Calculated properties

| Formula | Space group | Case | Theory | Result | experiment |
|---|---|---|---|---|---|
| Nb$_4$Si | P4/nbm | - | GGA-PBEsol | mass density 7.92 g/cm3; D(E$_F$) 0.76 per eV per atom | Nb4Si (hexagonal): density = 8.01 g/cm³ (theoretical density) |
| MoTcBr$_7$ | P2$_1$/m | - | r2SCAN+rVV10 | mass density 4.84 g/cm3; decomposition energy ΔE$_d$ (compound minus competing phases) 3 meV/atom; cohesive energy of the solid 3.21 eV/atom | - |
| Hf2MoO6 | P-1 | - | r2SCAN+U | mass density 9.06 g/cm3; decomposition energy ΔE$_d$ (compound minus competing phases) 76 meV/atom | - |
| PtInSi | P4/nmm | - | r²SCAN | magnetic moment per atom 0.0 Bohr magnetons per atom | - |
| Nb$_4$Mn$_3$Be$_6$ | R$\bar{3}$m | - | r²SCAN | E$_{form}$ -0.1 eV/atom | - |
| BaSr5As3 | Fmmm | - | r²SCAN | volume 34 Å3/atom | - |
| Mg2CrAu | P4/mmm | - | r²SCAN | mass density 6.96 g/cm3; decomposition energy ΔE$_d$ (compound minus competing phases) 111 meV/atom; cohesive energy of the solid 2.86 eV/atom; D(E$_F$) 0.27 per eV per atom | - |
| WFeSi | F$\bar{4}$3m | - | r²SCAN | G 136 GPa; elastic modulus 347 GPa | - |
| Cu$_3$V$_4$O$_{12}$ | Im$\bar{3}$ | - | r²SCAN | G 127 GPa; elastic modulus 325 GPa | - |
| Th$_2$Fe$_2$In | Immm | - | r²SCAN | maximum on-site magnetic moment 2.44 μ_B; net magnetization 0.32 T; abs(P(E$_F$)) 39 %; energy of the lowest non-ferromagnetic order relative to the ferromagnetic state 21.6 meV per magnetic atom | - |
| Pa2Ti2Sn4O13 | P1 | - | r²SCAN | G 37 GPa; elastic modulus 96 GPa | - |
| NbV$_5$Au$_2$ | P$\bar{4}$m2 | double counting: fixed, bands: r2scan, kelvin: 600 | r2SCAN+DMFT at 600 K with a fixed double counting, paramagnetic | E$_g$ (DMFT, paramagnetic) 0.0 eV; DMFT mass enhancement 1/Z 1.45; Sommerfeld constant per formula unit calculated within DMFT 60.5 mJ/(mol K²); DMFT long-time local moment along one axis in the paramagnetic state, maximum over sites 0.53 μ_B; largest DMFT instantaneous on-site magnetic moment (z component) 1.97 μ_B | - |
| RuCrO4 | I41md, #109 | - | LAK | volume 11 Å3/atom | - |
| LiMnAs | P4/nmm | - | r2SCAN+rVV10 | mass density 4.43 g/cm3; cohesive energy of the solid 3.41 eV/atom | density = 4.02 g/cm³ (LiMnP type, measured density) |
| VSI | Pnma | (100) surface | r2SCAN+rVV10 | E$_{vac}$ − E$_{VBM}$ 5.4 eV | - |
| Ni$_2$WO$_4$(O$_2$) | Pbcn | - | r2SCAN+U | E$_{form}$ -1.4 eV/atom | - |